DFT (r2SCAN) gives TiTaFeIr in #216 a states at the Fermi level per eV per atom of its element (Ti 3d) of 0.68, a states at the Fermi level per eV per atom of its element (Ta 5d) of 0.64, a states at the Fermi level per eV per atom of its element (Fe 3d) of 0.37 and a states at the Fermi level per eV per atom of its element (Ir 5d) of 0.33.
DFT (r2SCAN) predicts that FeCoAl₂ in #123 has a states at the Fermi level per eV per atom of its element (Fe 3d) of 0.58, a states at the Fermi level per eV per atom of its element (Co 3d) of 0.21 and a states at the Fermi level per eV per atom of its element (Al 3p) of 0.089.